Calculated properties

Task: estimate the DFT-LDA result for Rh3Ag2Sb in P-3m1.
Answer: calculated band-gap energy 0.0 eV

Q: What does r2SCAN meta-GGA give for Pt5Sn in C2/m?
A: The unit cell dimension a is 4.879 angstrom, the b-axis lattice constant is 8.599 angstrom, the c is 4.823 angstrom, the crystallographic density Dx is 18.96 g/cm3, the average nearest-neighbor distance ⟨dNN⟩ is 2.802 angstrom and the mean Sn–neighbor distance (12 nearest neighbors) is 2.829 angstrom.

Task: estimate the DFT-LDA result for LiRuF6 in P312.
Answer: maximum local spin moment 2.009 μ_B

Q: What does GGA-PBEsol give for BaAlCuAs2 in I-4m2?
A: The elastic modulus C33 is 101.8 GPa, the elastic modulus C44 is 23.37 GPa, the νH is 0.292, the polycrystalline longitudinal elastic wave velocity vl is 4.202 km s⁻¹, the isotropic aggregate VS is 2.277 km s⁻¹ and the Debye temperature ΘD from the average sound velocity is 272.8 K.